Simulation summary

anosovite-type tantalum(V) nitride, Fe at an interstitial site (Fe_i) by DFT-HSE06 (remark: a lower state may be missing; a charge may not be stable; a further charge may be stable; this method missed its lab check) → highest stable charge 4 e
Si-Si bond rupture of SiF2-Si under attack by HF2⁻ (with NH4⁺) in aqueous solution, on an edge of a ten-atom cage of silicon with H caps, as on a (100) face (cluster model), associative mechanism, 3 additional explicit waters, preformed etchant complex at 1 mol/L by ωB97M-V/SMD//B3LYP-D4 (remark: this method missed its lab check; no saddle was found, so a constrained structure stands in for it) → electronic energy of the second transition state relative to the separated reactants (Si-Si breaks) -17.9 kJ/mol
Ge(001)-(2×1) with no spectator adsorbates around the reaction site, reaction SnH2* → SnH* + H* (decomposition of an adsorbed fragment; the group's H moves to a surface Ge atom that is two bonds from its site) bridging the two atoms of one dimer (Ge and Ge), 2.56 nm² surface cell by transition-state theory on r²SCAN+rVV10 (remark: this method missed its lab check on barriers) → log10 of the rate constant of crossing the barrier in s⁻¹ (300 °C) 8.7, log10 of the rate constant of crossing the barrier in s⁻¹ (400 °C) 9.2, log10 of the rate constant of crossing the barrier in s⁻¹ (500 °C) 9.6
wurtzite GaN (P63mc), Fe on Ga's site next to interstitial Li, charge +1, spin 5/2, about Cs symmetry, nucleus: Ga with 4 N at 1.94 to 1.95 Å, 3.19 Å from the atom with the most spin by DFT-HSE06 → quadrupole coupling eQVzz/h of ⁶⁹Ga -1.34 MHz, field-gradient asymmetry η 0.26, net spin on the atom (in its Voronoi cell) 0.009 electrons, net s spin on the atom (in its PAW sphere) 0.001 electrons, net p spin on the atom (in its PAW sphere) 0.006 electrons, net d spin on the atom (in its PAW sphere) 0.003 electrons